Simulation summary

compound; space group; system; functional; remark; average DOS within approximately ±0.4 eV of the Fermi level [states/eV per atom]
MoTa3; P-1; point defect V_Ta (q = 0) (site 3 of 3), 32-atom cell; HISS; -; 0.759
In3Ir; P42/mnm; point defect Ag_In (8-fold site), 1 in 24; r²SCAN; -; 0.315
Mo3Ni2N; P4132; neutral Mo vacancy, 24-atom cell; HSE06; -; 0.524
Bi4Au3AgSr4; P-43m; -; r²SCAN; doubtful; 0.112
Pd5MgSrP2; P4/mmm; point defect Mg_i (q = 0), 36-atom cell; HSE06; -; 0.201
Ni2La2GeAs; P-6m2; -; MS-PBEl; -; 0.686
Nb6WIr; Amm2; Ti substituting for Nb (site 1 of 4), 1 in 24; OFR2; -; 0.770
ordered Ta7W0.5Mo0.5; P4/mmm; point defect V_Ta (q = 0) (site 2 of 5), 32-atom cell; PBEsol; -; 1.149